Simulation summary

rVV10 gives Sn substituting for In in InPd2Np2 (space group P4/mbm) (1 in 6) (remark: not the ground state) a largest atomic spin magnetic moment of 3.423 Bohr magnetons. HISS predicts that the (110) surface of K2MnHgCl6 (space group P-1) (3.6 Å film) (remark: not the ground state) has a largest atomic spin magnetic moment of 4.566 Bohr magnetons. PBEsol gives Ac2CoSnO6 (space group C2/m) (remark: not the ground state) a largest atomic spin magnetic moment of 2.504 Bohr magnetons. r2SCAN predicts that AlFeF6 (space group P-31c) has a largest atomic spin magnetic moment of 4.207 Bohr magnetons.